Computed values

- clean (101) facet of anatase-phase TiO2, ordered monolayer of the phosphonic acid C7H9O3P (R-PO(OH)2 → RPO3H* + H*, R = benzyl, H* on a surface anion), surface density 2.58 molecules per nm², 1 in each cell: r2SCAN+rVV10 on rev-vdW-DF2 geometries (remark: not checked against measurements; protons moved, so the layer isn't quite the equation's product) monolayer formation energy per molecule from the uncoated substrate and the vapor (negative values favorable) -2.86 eV
- bare Ti(0001), ordered monolayer of the thiol C10H5F17S (R-SH → RS* + ½ H2, R = 1H,1H,2H,2H-perfluorodecyl), 2.25 molecules per nm², 1 per cell: r2SCAN+rVV10 on rev-vdW-DF2 geometries (remark: not checked against measurements; r2SCAN+rVV10's magnetism here may be an artefact; without spin, though the layer may be magnetic) monolayer formation energy per molecule from the uncoated substrate and the vapor (negative values favorable) -4.06 eV
- bare Ta(110), ordered monolayer of the carboxylic acid C13H26O2 (R-COOH → RCOO* + ½ H2, R = dodecyl), 5.21 molecules per nm², 2 per cell: rev-vdW-DF2 (remark: not checked against measurements; a carboxylate has bent over, and binds through its carbon too) monolayer formation energy per molecule from the uncoated substrate and the vapor (negative values favorable) -4.06 eV, area-normalized reaction energy with respect to the uncoated substrate and the vapor (negative values favorable) -21.2 eV/nm²
- Si(111), with one H on each top Si atom, ordered monolayer of the alkene C13H27N (Si-H* + R-CH=CH2 → Si-CH2CH2R*, R = 11-aminoundecyl), 3.13 molecules per nm², 2 per cell: r2SCAN+rVV10 on rev-vdW-DF2 geometries (remark: not checked against measurements) monolayer formation energy per molecule from the uncoated substrate and the vapor (negative values favorable) -2.38 eV
- clean Pt(111), ordered monolayer of the phosphonic acid C18H39O3P (R-PO(OH)2 → RPO3* + H2, R = octadecyl), surface density 3.75 molecules per nm², 1 in each cell: r2SCAN+rVV10 on rev-vdW-DF2 geometries (remark: not checked against measurements) monolayer formation energy per molecule from the uncoated substrate and the vapor (negative values favorable) -1.46 eV, Φ_bare 5.84 eV
- bare Re(0001), ordered monolayer of the amine C12H27N (R-NH2 → RNH2*, R = dodecyl), 4.36 molecules per nm², 2 per cell: rev-vdW-DF2 (remark: not checked against measurements) monolayer formation energy per molecule from the uncoated substrate and the vapor (negative values favorable) -1.93 eV, area-normalized reaction energy with respect to the uncoated substrate and the vapor (negative values favorable) -8.4 eV/nm², Φ_bare 5.29 eV
- uncoated beta-Ga2O3(010), ordered monolayer of the carboxylic acid C19H38O2 (R-COOH → RCOO* + H*, R = octadecyl, H* on a surface anion), surface density 1.46 molecules per nm², 1 in each cell: r2SCAN+rVV10 on rev-vdW-DF2 geometries (remark: not checked against measurements; the uncoated surface has a lower, rebuilt form) monolayer formation energy per molecule from the uncoated substrate and the vapor (negative values favorable) -4.79 eV
- unmodified RuAl (110) surface, ordered monolayer of the carboxylic acid C12H25NO2 (R-COOH → RCOO* + ½ H2, R = 11-aminoundecyl), surface density 5.32 molecules per nm², 2 in each cell: r2SCAN+rVV10 on rev-vdW-DF2 geometries (remark: not checked against measurements; r2SCAN+rVV10's magnetism here may be an artefact) monolayer formation energy per molecule from the uncoated substrate and the vapor (negative values favorable) -2.44 eV, Φ_bare 4.81 eV